Compound	System	Method	Remark	Harmonic normal-mode frequency [cm⁻¹]
α-cristobalite SiO$_2$(101) surface with 4.9 single silanol groups per nm²	band of the umbrella of CH3 bonded to O (one mode per cell) at the reacting site after the step O-HfCl3* + MeOH → O-HfCl2(OMe)* + HCl (earlier: HfCl4 binds at O-H and loses Cl as HCl), 1.6 nm² supercell	rev-vdW-DF2	such values missed their lab check in r2SCAN+rVV10; the product may have lower forms	1426